Simulation summary

AlB2-type chromium diboride, +3% biaxial strain parallel to (0001), zero out-of-plane strain | PBEsol (remark: without LO-TO splitting) | highest zone-center phonon frequency: 832 cm⁻¹
Ag2Al5 (C2/m) | PBEsol (remark: without LO-TO splitting) | highest zone-center phonon frequency: 332 cm⁻¹
uranium trisilicide (Pm-3m, no. 221), under biaxial strain of +0.5% in the (001) plane | r2SCAN (remark: without LO-TO splitting) | highest zone-center phonon frequency: 309 cm⁻¹
ordered CaCuCrTe0.5S2.5 (Pm, no. 6) | PBEsol (remark: without LO-TO splitting) | highest zone-center phonon frequency: 322 cm⁻¹
Al3S4 (Fd-3m) | LDA (remark: without LO-TO splitting) | highest zone-center phonon frequency: 404 cm⁻¹
AlAuHf2 (I4/mmm, no. 139) | PBEsol (remark: without LO-TO splitting) | highest zone-center phonon frequency: 315 cm⁻¹
Ga8Se5S3 (P3m1) | MACE-MPA-0+D3(BJ) (machine-learned potential) (remark: without LO-TO splitting) | highest zone-center phonon frequency: 328 cm⁻¹
PbAgI3 (Cmcm, no. 63) | AM05 (remark: without LO-TO splitting) | highest zone-center phonon frequency: 122 cm⁻¹